Simulation summary

According to DD-RSH-CAM, Pd replacing Zn in ordered Mg0.5Zn0.5Se in P-4m2, No. 115 (an ordered alloy) has a Pd–Se nearest-neighbour bond length for charge +1 of 2.46 Å, a magnitude of the Pd displacement from its lattice site for defect charge +1 of 0.01 Å, a Pd–Se nearest-neighbour bond length for charge 0 of 2.50 Å, a magnitude of the Pd displacement from its lattice site for defect charge 0 of 0.24 Å, a Pd–Se nearest-neighbour bond length for charge -1 of 2.50 Å and a magnitude of the Pd displacement from its lattice site for defect charge -1 of 0.46 Å.